DFT results

Compound & Space group & Functional & Result \\
\hline
NaLiHgBr4 & Imma & r2SCAN+rVV10 & electrons per atom (filled shells, Hg 5d) 10; band centre from the valence band top (filled shells, Hg 5d) -5.46 eV; electrons per atom (filled shells, Br 4p) 5.6; band centre from the valence band top (filled shells, Br 4p) -1.24 eV \\
Cs2KPuCl6 & P21/c & r2SCAN+U & energy above hull 0.0 meV/atom; density 3.50 g/cm³ \\
CeRbCsBr6 & P-31c & r2SCAN+rVV10 & mean Bader charge (Cs) 0.87 e; mean Bader charge (Rb) 0.87 e; mean Bader charge (Ce) 2.06 e; mean Bader charge (Br) -0.63 e \\
UNa2Se3 & C2/m & r2SCAN+rVV10 & states at the Fermi level per eV per atom of its element (U 6d) 0.053; states at the Fermi level per eV per atom of its element (U 5f) 0.83; states at the Fermi level per eV per atom of its element (Se 4p) 0.042 \\
Fe11CrLa & Imm2 & r2SCAN meta-GGA & volume 13.8 Å³ per atom \\
Al6VZr & P4/mmm & r2SCAN meta-GGA & plasma frequency 2.76 eV; rms Fermi velocity 4.28 ×10⁵ m/s; resistivity times mean free path 29.3 ×10⁻¹⁶ Ω m²; lowest plasma frequency 2.25 eV; highest plasma frequency 2.99 eV; resistivity times mean free path along best axis 25.8 ×10⁻¹⁶ Ω m² \\
Ca2MnAu4Ga3 & P-4m2 & r2SCAN meta-GGA & resistivity times mean free path along worst axis 43.0 ×10⁻¹⁶ Ω m² \\
AuTa14S2 & R-3 & r2SCAN meta-GGA & states at the Fermi level per eV per atom of its element (Ta 5d) 0.71; states at the Fermi level per eV per atom of its element (Au 5d) 0.25; states at the Fermi level per eV per atom of its element (S 3p) 0.068 \\
Li2Cu2TeO6 & C2/m & r2SCAN+U & formation energy -1.42 eV per atom \\
La5Ag2C2 & Pbam & r2SCAN meta-GGA & volume 27.3 Å³ per atom \\
MnNiBa2ClF7 & P21/m & r2SCAN+U & mean Bader basin volume (Ba) 23.8 Å³; mean Bader basin volume (Ni) 8.9 Å³; mean Bader basin volume (Mn) 10.0 Å³; mean Bader basin volume (Cl) 28.0 Å³; mean Bader basin volume (F) 14.0 Å³ \\
Mg3SiO4F2 & Pnma & r2SCAN meta-GGA & gap slope with pressure 61.9 meV/GPa; calculated gap slope with log volume -7.53 eV; calculated least direct gap slope with log volume -7.53 eV; hydrostatic bulk modulus 122 GPa \\
IrZnSrO5 & C2/c & r2SCAN meta-GGA & hole mass (at 2° from [10−1]) 3.0 m_e; hole mass (at 4° from [101]) 3.3 m_e; hole mass (along b) 5.8 m_e \\
TiNi2Pd & P4/mmm & r2SCAN meta-GGA & width of hyperbolic range 0.00 eV; mean interband ε2 from 800 to 2500 nm 28 \\
PtSr2P & P21/m & r2SCAN+rVV10 & unscreened plasma energy of free electrons 2.36 eV; least unscreened plasma energy over polarisations 1.41 eV; lowest plasmon 12.38 eV; sunlight absorbed by an opaque piece 63 %; daylight through a 10 nm film 34 %; width of hyperbolic range 0.00 eV \\
BaAlSbS4 & P21/m & HSE06 hybrid DFT & calculated least direct gap 3.10 eV; calculated band gap with spin-orbit coupling 3.03 eV; calculated least direct gap with spin-orbit coupling 3.05 eV \\
Al2GaPd4Y & R-3m & r2SCAN meta-GGA & unscreened plasma energy of free electrons 5.40 eV; least unscreened plasma energy over polarisations 4.54 eV; lowest plasmon 13.30 eV; plasmonic quality −ε1/ε2 at 633 nm 1.2; sunlight absorbed by an opaque piece 30 %; daylight through a 10 nm film 43 % \\
Rh4Ni3Cr2 & C2/m & r2SCAN meta-GGA & nearest neighbours (Rh–Rh) 2.56 Å; nearest neighbours (Ni–Rh) 2.57 Å; nearest neighbours (Cr–Rh) 2.58 Å \\
NpY3Li4Se8 & R-3m & r2SCAN shifted to the HSE06 gap & refractive index at long wavelengths 2.46; electronic permittivity 6.06; refractive index at 589 nm 2.71; birefringence at long wavelengths 0.178; birefringence at 589 nm 0.327; onset of direct absorption at 1 per μm 1.86 eV \\
PbSnGeBr6 & P42nm & r2SCAN+rVV10 & nearest neighbours (Ge–Br) 2.79 Å; nearest neighbours (Sn–Br) 2.95 Å; nearest neighbours (Pb–Br) 3.00 Å \\
Co5VTi4 & P4/mmm & r2SCAN meta-GGA & volume 13.1 Å³ per atom \\
CdCaBaSb2 & Cmc21 & r2SCAN+rVV10 & calculated band gap 0.57 eV \\
Cu2Sr3O4I2 & I4/mmm & r2SCAN+U+rVV10 & formation energy -2.01 eV per atom \\
In5GaSn4 & P4/mmm & r2SCAN meta-GGA & field gradient Vzz (Ga) -3.81 ×10²¹ V/m²; field gradient's asymmetry (Ga) 0.00; quadrupole coupling size (Ga) 15.7 MHz; highest NQR line (Ga) 7.87 MHz \\
Ga6InCa & Pmm2 & r2SCAN meta-GGA & elastic constant (C11) 98.6 GPa; elastic constant (C12) 42.7 GPa; elastic constant (C13) 35.4 GPa; elastic constant (C22) 82.2 GPa; elastic constant (C23) 33.2 GPa; elastic constant (C33) 79.3 GPa \\
Ti2InN & P63/mmc & r2SCAN meta-GGA & plasma frequency 3.30 eV; rms Fermi velocity 3.30 ×10⁵ m/s; resistivity times mean free path 17.4 ×10⁻¹⁶ Ω m²; lowest plasma frequency 3.13 eV; highest plasma frequency 3.38 eV; resistivity times mean free path along best axis 16.2 ×10⁻¹⁶ Ω m² \\
Ni2SrGeAs & I4mm & r2SCAN meta-GGA & states at the Fermi level per eV per atom of its element (Sr 4d) 0.43; states at the Fermi level per eV per atom of its element (Ni 3d) 0.79; states at the Fermi level per eV per atom of its element (Ge 4s) 0.043; states at the Fermi level per eV per atom of its element (Ge 4p) 0.41; states at the Fermi level per eV per atom of its element (As 4s) 0.039; states at the Fermi level per eV per atom of its element (As 4p) 0.43 \\
Rh2Zn2Ge & P4/mbm & r2SCAN meta-GGA & permittivity at 633 nm (ε1) 4.7; permittivity at 633 nm (ε2) 14 \\
Sn3ScAg2Se6 & C2/m & r2SCAN meta-GGA & states at Fermi level with spin-orbit coupling 0.22 per eV per atom \\
C3H9Cl2N5 & P-1 & r2SCAN+rVV10 & electrons per atom (filled shells, Cl 3p) 5.7; band centre from the valence band top (filled shells, Cl 3p) -1.54 eV \\
MgSr3Ge2O8 & C2/c & r2SCAN meta-GGA & distance to the next valence band 0.00 eV \\
CrInF3 & C2/m & r2SCAN+U+rVV10 shifted to the HSE06 gap & onset of direct absorption at 10 per μm 1.74 eV; efficiency of an ideal solar cell 0.5 μm thick by direct absorption 28.2 % \\